DFT results

Task: estimate the PET-OMat-S+D3(BJ) (machine-learned potential) result for alpha-plumbous oxide (P4/nmm).
Answer: shear modulus (Hill average) 15.11 GPa, Young's modulus (Hill average) 38.65 GPa, elastic constant C11 67.25 GPa, elastic constant C12 61.19 GPa, elastic constant C13 13.44 GPa and elastic constant C33 22.63 GPa

Task: estimate the MACE-MPA-0 (machine-learned potential) result for MnFeNi2 (Pmmm) (remark: not the ground state).
Answer: shear modulus (Hill average) 88.97 GPa and Young's modulus (Hill average) 223.6 GPa

Task: estimate the SevenNet-0 (machine-learned potential) result for YGdN2 (P4/mmm).
Answer: shear modulus (Hill average) 84.60 GPa, Young's modulus (Hill average) 213.2 GPa, elastic constant C11 259.2 GPa, elastic constant C12 90.04 GPa, elastic constant C13 91.50 GPa and elastic constant C33 266.7 GPa

Q: What does MACE-MPA-0 (machine-learned potential) give for Ni2PdPtSiGe3 (Pm)?
A: The shear modulus (Hill average) is 47.99 GPa, the Young's modulus (Hill average) is 128.1 GPa, the highest zone-centre vibration of the computed cell is 310.8 cm⁻¹ and the energy of mixing from PtPdNi2Ge4 and PtPdNi2Si4 in the Pm structure is 9.919 meV/atom.

Q: What does PET-OMat-S (machine-learned potential) give for Cs2ZnCl4 (P21/m)?
A: The shear modulus (Hill average) is 3.34 GPa, the Young's modulus (Hill average) is 8.54 GPa, the highest zone-centre vibration of the computed cell is 276.0 cm⁻¹, the Poisson's ratio (Hill average) is 0.280, the longitudinal speed of sound in a polycrystal is 1.910 km/s and the transverse speed of sound in a polycrystal is 1.056 km/s.

Task: estimate the SevenNet-l3i5 (machine-learned potential) result for ordered ScAl0.75Ga0.25O3 (R3).
Answer: shear modulus (Hill average) 90.30 GPa, Young's modulus (Hill average) 234.3 GPa, highest zone-centre vibration of the computed cell 702.9 cm⁻¹ and energy of mixing from ScAlO3 and ScGaO3 in the R32 structure -0.080 meV/atom

Q: What does PET-OMat-S+D3(BJ) (machine-learned potential) give for ordered GaSb0.6P0.2As0.2 (P1)?
A: The shear modulus (Hill average) is 34.75 GPa, the Young's modulus (Hill average) is 86.94 GPa, the highest zone-centre vibration of the computed cell is 338.8 cm⁻¹, the energy of mixing from Ga5P4As and Ga5Sb4As in the I-4 structure is 15.27 meV/atom, the Poisson's ratio (Hill average) is 0.251 and the Vickers hardness (empirical estimate) is 5.247 GPa.

Task: estimate the PET-OMAD-S (machine-learned potential) result for AlGaInAs3 (Pmm2).
Answer: shear modulus (Hill average) 30.79 GPa and Young's modulus (Hill average) 78.95 GPa

Q: What does PET-OMat-S (machine-learned potential) give for Rh3CuPd2 (P-62m)?
A: The shear modulus (Hill average) is 62.07 GPa, the Young's modulus (Hill average) is 168.5 GPa, the highest zone-centre vibration of the computed cell is 219.4 cm⁻¹ and the energy of mixing from RhCu and RhPd in the P-6m2 structure is -12.49 meV/atom.

Q: What does PET-OMat-S (machine-learned potential) give for Mn2CdSi (P4/mmm)?
A: The shear modulus (Hill average) is 28.19 GPa, the Young's modulus (Hill average) is 78.16 GPa, the elastic constant C11 is 199.1 GPa, the elastic constant C12 is 67.88 GPa, the elastic constant C13 is 98.56 GPa and the elastic constant C33 is 121.8 GPa.

Task: estimate the PET-OMat-S (machine-learned potential) result for Sn5CGe4 (Imm2).
Answer: shear modulus (Hill average) 32.26 GPa, Young's modulus (Hill average) 80.16 GPa and highest zone-centre vibration of the computed cell 507.2 cm⁻¹

Task: estimate the r²SCAN result for ordered Si0.25Ge0.75 (P-4m2).
Answer: shear modulus (Hill average) 59.59 GPa, Young's modulus (Hill average) 142.4 GPa, energy of mixing from Si and Ge in the Fd-3m structure 10.34 meV/atom, Poisson's ratio (Hill average) 0.195, longitudinal speed of sound in a polycrystal 5.826 km/s and transverse speed of sound in a polycrystal 3.586 km/s